Computed values

Hf4ZrCN4 (Imm2), -2.4% biaxial strain in the (001) plane, other dimensions held / PBEsol / density of states within about 0.2 eV of the Fermi energy 0.266 states/eV per atom / strain energy per atom 30.43 meV/atom / ⟨σ∥⟩ (tension positive) -18.25 GPa
C15 Mn2Zr / PBE / density of states within about 0.2 eV of the Fermi energy 1.069 states/eV per atom / spin polarization near the Fermi level 40.95 % / highest spin magnetic moment among all atomic sites 0.877 μB
ordered Sn0.4Si0.6 (R-3m, #166) / r2SCAN / density of states within about 0.2 eV of the Fermi energy 0.102 states/eV per atom
NiIrMn6N2 (P4/mmm, #123) / PBE / density of states within about 0.2 eV of the Fermi energy 1.301 states/eV per atom
PtHf3 (P63/mmc, #194), at 5 GPa / PBEsol / density of states within about 0.2 eV of the Fermi energy 0.977 states/eV per atom
PdLi2Sb (F-43m, #216) / AM05 / density of states within about 0.2 eV of the Fermi energy 0.307 states/eV per atom / Fermi velocity averaged over the Fermi surface 8.164 10⁵ m/s
VTiSe2Te2, nanosheet, -2% biaxial strain in its plane / PBE / density of states within about 0.2 eV of the Fermi energy 0.566 states/eV per atom / spin polarization near the Fermi level 31.13 % / highest spin magnetic moment among all atomic sites 1.062 μB
MoTaSe3Te (P3m1, #156), -1.5% uniaxial strain along [1-100] / LDA (VWN) / density of states within about 0.2 eV of the Fermi energy 0.632 states/eV per atom
Cr2SrBaO6 (Fm-3m, #225), +3% biaxial strain in the (001) plane, other dimensions held / PBE / density of states within about 0.2 eV of the Fermi energy 0.779 states/eV per atom / highest spin magnetic moment among all atomic sites 1.483 μB
GaAlNAs (Pmm2) / AM05 (remark: doubtful) / density of states within about 0.2 eV of the Fermi energy 0.129 states/eV per atom
PtNiPdFe (P4/mmm, #123), +2.4% biaxial strain in the (001) plane / PBEsol / density of states within about 0.2 eV of the Fermi energy 0.959 states/eV per atom / spin polarization near the Fermi level -55.43 % / highest spin magnetic moment among all atomic sites 3.093 μB / strain energy per atom 11.26 meV/atom / ⟨σ∥⟩ (tension positive) 5.436 GPa
CoAgTe4 (P2/m) / LDA / density of states within about 0.2 eV of the Fermi energy 0.585 states/eV per atom
Zr2Hf2CN2 (R3m, #160), +1.5% biaxial strain in the (0001) plane / PW91 / density of states within about 0.2 eV of the Fermi energy 0.439 states/eV per atom
TaMoSe4, nanosheet, on the lattice of HfTaSe4 / PBE / density of states within about 0.2 eV of the Fermi energy 0.636 states/eV per atom
WMo2CrN4 (P3m1), -4.5% uniaxial strain along [0001] / r2SCAN / density of states within about 0.2 eV of the Fermi energy 0.511 states/eV per atom
Na6CS (P-6m2, #187) / r2SCAN / density of states within about 0.2 eV of the Fermi energy 0.177 states/eV per atom
Cu2Rh (I4/mmm, #139) / PBE / density of states within about 0.2 eV of the Fermi energy 1.068 states/eV per atom / Fermi velocity averaged over the Fermi surface 3.192 10⁵ m/s
In2Ag (I4/mmm, #139), at 0.5 GPa / r2SCAN / density of states within about 0.2 eV of the Fermi energy 0.407 states/eV per atom / Fermi velocity averaged over the Fermi surface 12.04 10⁵ m/s
body-centered cubic Nb / PBEsol / density of states within about 0.2 eV of the Fermi energy 1.465 states/eV per atom / Fermi velocity averaged over the Fermi surface 5.763 10⁵ m/s
NbTaP2 (P-6m2), -3% uniaxial strain along [1-100] / r2SCAN / density of states within about 0.2 eV of the Fermi energy 0.142 states/eV per atom / strain energy per atom 10.71 meV/atom / applied uniaxial stress (σ > 0 for tension) -7.178 GPa
rock-salt SiC / LAK / density of states within about 0.2 eV of the Fermi energy 0.105 states/eV per atom
InSb3STe2Se3 (Cm), on the lattice of BiSb3STe2Se3 / PBE+D3(BJ) (remark: doubtful) / density of states within about 0.2 eV of the Fermi energy 0.074 states/eV per atom
ordered Ta0.5Nb0.5Co2 (F-43m, #216) / PBEsol / density of states within about 0.2 eV of the Fermi energy 1.528 states/eV per atom / spin polarization near the Fermi level -13.68 % / highest spin magnetic moment among all atomic sites 0.297 μB
CuSe (P4/nmm, #129), -1.5% uniaxial strain along [100] / LDA / density of states within about 0.2 eV of the Fermi energy 0.664 states/eV per atom / Fermi velocity averaged over the Fermi surface 4.829 10⁵ m/s